First-principles data

DFT-PBEsol run on (010)-oriented monoclinic AgBi₂Se₃Cl surface (#11), 10.2-Å-thick slab finished: electron affinity = 4.1 eV